Task: estimate the HSE06-D3(BJ)//r2SCAN+rVV10 result for the reaction Zr* + 4 F* + 3 CH3COOH(g) → ZrF(CH3COO)3(g) + 3 HF(g) at the added Zr atom (originally bonded to 6 F) on β-phase ZrF4(100) with a single added ZrF4 unit (1.54 nm² cell) (remark: r2SCAN+rVV10 missed its lab check on which materials etch).
Answer: overall reaction energy per removed atom 1.93 eV

Task: estimate the RPBE//r2SCAN+rVV10 result for the reaction Hf* + 4 F* + 2 SiH4(g) → HfH2F2(g) + 2 SiH3F(g) at the added Hf atom (originally bonded to 6 F) on HfF4(100) with a single extra HfF4 formula unit (1.52 nm² cell) (remark: r2SCAN+rVV10 missed its lab check on which materials etch).
Answer: overall reaction energy per removed atom 2.10 eV

Task: estimate the ωB97M-V//r2SCAN+rVV10 result for the reaction Sc* + 3 F* + NH3(g) → Sc vacancy + ScF3(NH3)(g) at a top Sc atom (originally bonded to 6 F) on ScF3(100) at its sixfold site (1.62 nm² cell) (remark: not checked against measurements; includes a rearrangement of the surface; the vacancy's form may be peculiar to r2SCAN+rVV10).
Answer: overall reaction energy per removed atom 3.11 eV

Q: What does RPBE//r2SCAN+rVV10 give for the reaction Ga* + 3 F* + en(g) → Ga vacancy + GaF3(en)(g) (en = ethylenediamine) at a top Ga atom (originally bonded to 5 F) on GaF3(01-12) at its fivefold site (2.01 nm² cell) (remark: not checked against measurements)?
A: The overall reaction energy per removed atom is 0.85 eV.